Calculated properties

formula, case, functional, remark, bond length C-H [Å], bond length C-C [Å], height above the adsorbate-free surface's top heavy atom [Å]
non-crystalline SiO2 carrying 4.1 OH per nm² of surface, "C atom (in a molecule with no bond to the surface; bonded to 3 H and C; one of 4 alike) of intact adsorbed SiH2(NEt2)2, adsorbed at an areal density of 0.69/nm²", r2SCAN+rVV10, "one small patch, and a learned potential made the glass; the surface is metastable, as it has a lower form", 1.09, 1.52, 1.7